Computed values

With HSE06 ΔSCF on r²SCAN+rVV10 geometries, we obtain for a surface O atom (bonded to H and Si, and to Hf of the adsorbate; 0.4 Å below the adsorbate-free surface's top heavy atom) beside intact adsorbed HfF4 on amorphous SiO₂ surface with OH at an areal density of 4.1 nm⁻² (coverage 0.69 per nm²) (remark: its lab check passed, but had no case like this; one small patch, and a learned potential made the glass; the surface is metastable, as it has a lower form) an EB(O 1s) (adsorbate-free surface E_vac = 0, calibrated to one experimental line) of 539.74 eV and a binding energy offset of the oxygen 1s photoemission peak from the substrate's own peak of 1.57 eV.